Calculated properties

Formula, Space group, System, Method, Calculated bandgap [eV]
Ba2PtPd, -, "(100) film, about 11 Å thick (on the ordered crystal's own axes)", r2SCAN, 0.00
intermetallic Au7CdInGa2, C2, -, HSE06, 0.00
intermetallic ZnAl3, C2/m, -, PBEsol, 0.00
LiSrBi, P4/nmm, -, r2SCAN, 1.04
iron gold antimonide FeAuSb4, P21/c, "(010) surface plane, 6.4 Å film", r2SCAN, 0.00
KPdH, Cmcm, -, PBEsol, 0.76
BaLaO2I, I4mm, -, HSE06, 4.66
potassium gallium hydride KGaH2, Cmcm, "(001) surface plane, 9.0 Å film", HSE06, 0.82
rubidium manganese vanadium chloride RbMnVCl6, P312, "(11-20) surface plane, 6.3 Å film", HSE06, 3.10
WReSe2S2, -, 2D slab, r2SCAN, 0.00
rhodium antimonide RhSb, -, "slab cut parallel to the (001) plane, about 10 Å thick, with Ge for the outermost Sb", HISS, 0.00
Cs2Ca2AsSb, P4mm, -, HSE06, 2.17
intermetallic CrRu3 (100) surface, Pmmn, 8.4 Å film, HSE06, 0.00
titanium zinc telluride Ti6ZnTe2, P-62m, -, r2SCAN+rVV10+SOC, 0.00
intermetallic RuCo2Cu2Al5, Amm2, -, HSE12s, 0.00
gold tin phosphide AuSn5P4, I4/mmm, "(110) surface plane, 11.1 Å film", HSE06, 0.00